Calculated properties

compound & symmetry & method & calculated E$_g$ [eV] \\
\hline
Cs$_2$MgBrCl$_3$ & Immm & hybrid DFT (HSE06) & 5.62 \\